the reaction MoBr4* → MoBr3* + Br* on Mo(110) precovered with 8.0 N per nm², 1.12 nm² cell by r2SCAN+rVV10//rev-vdW-DF2 (remark: the same calculation in rev-vdW-DF2 missed its lab check on clean surfaces' barriers; an adsorbed state may be short-lived; the saddle has no imaginary mode on a rigid slab; the layer rearranges into a higher form than its reference, and a lower one may exist) => Ea,rev (from separately adsorbed products) 0.78 eV
gas-phase ion-pair formation e⁻ + CoMe(CO) → Co(CO)⁺ + CH3⁻ + e⁻ by PBE0-D3(BJ)//ωB97X-D3(BJ) (remark: not checked against measurements) => thermochemical threshold at 0 K 9.66 eV
bare W(110) slab, tetrakis(dimethylamido)hafnium adsorbed on a full inhibitor layer of butylphosphonic acid (bound by BuPO3H2 → PC4H10O3* + ½ H2; 5.4 per nm²), less one molecule per cell,, 1.48 nm² cell by r2SCAN+rVV10 (remark: the reference layer relaxed to a lower form) => nearest-neighbor distance from the molecule's Hf to inhibitor H 3.12 Å, z-position of the precursor Hf relative to the top heavy atom of the undisturbed layer 3.0 Å, total Bader charge of the adsorbed molecule 0.01 e
polar orthorhombic (Pca21) ZrO2 with Ti on 6.25% of the cation sites, (111) film at +1% biaxial strain, one quasi-random Zr30Ti2O64 cell, uniform polarization reversal with the polar and spacer layers swapping roles by LDA (remark: the same calculation in r2SCAN+rVV10 missed its lab check; real films switch at far lower fields) => intrinsic Ec from the steepest slope of the path (forward) 9.3 MV/cm, intrinsic coercive field from max. dE/dP along the path, backward switching 9.3 MV/cm